Computed values

Q: What does PET-OMAD-S+D3(BJ) (machine-learned potential) give for ordered Ga0.5Al0.5Se0.5S0.5 [P3m1, No. 156] ((0001) biaxial strain, ε = -3%)?
A: The volume per atom is 20.6 Å³/atom.